Simulation summary

The recoil ejection of N from the surface of monolayer hexagonal BN (h-BN), freestanding (25° off-normal (outward) kick at a random open azimuth to the topmost N with 3 N-B bonds to the surface, 20.71 eV, one trajectory, 4.06 nm² cell, 0 K) was studied in r2SCAN molecular dynamics, where its rise of the N (at 39.62 fs) equals 3.58 Å and its rise of the N (at 49.08 fs) equals 4.03 Å.